First-principles data

MgFeF₆ (No. 14) | r2SCAN+U | theoretical least direct gap: 0.82 eV
BaPbLaFeO₆ (No. 1) | r2SCAN+U | density: 7.57 g/cm³ | energy above competing phases: 58 meV/atom
AgVP2S6 (P2/c) | r2SCAN+rVV10 | largest atomic moment: 1.63 μB | magnetisation: 0.00 T | lead of parallel spins over the best other order: -78 meV per magnetic atom
RbKSrBr₄ (No. 74) | DFT-r2SCAN | net moment: 0.00 μB per atom
B₂H₅Cl (No. 4) | DFT-HSE06 | theoretical band gap: 6.64 eV
K₂As₃ (No. 69) | DFT-r2SCAN | energy of formation: -0.54 eV per atom
Na6CuPd2O6 (Immm) | DFT-r2SCAN | volume: 13.3 Å³ per atom
VReO₆ (No. 4) | r2SCAN+rVV10 | energy of formation: -2.02 eV per atom
Th2MnSi3 (P6/mmm) | DFT-r2SCAN | energy of formation: -0.69 eV per atom
LaLu₃S₄ (No. 139) | DFT-r2SCAN | density: 7.85 g/cm³ | energy above competing phases: 80 meV/atom | cohesive energy: 5.68 eV/atom | states at Fermi level: 0.44 per eV per atom
TlY₂Cl₇ (No. 146) | DFT-HSE06 | energy of formation: -2.21 eV per atom
K₂Fe₄O₇ (No. 162) | r2SCAN+U+rVV10 | net moment: 0.00 μB per atom
ZrAu2Zn (Fm-3m) | DFT-PBE | net moment: 0.00 μB per atom
Ti2Mn2AlC3 (P63/mmc) | DFT-r2SCAN | volume: 10.8 Å³ per atom
Ni₂BeB₂ (No. 65) | DFT-PBE | volume: 8.2 Å³ per atom
BaNi₃O₆ (No. 162) | r2SCAN+rVV10 | volume: 12.7 Å³ per atom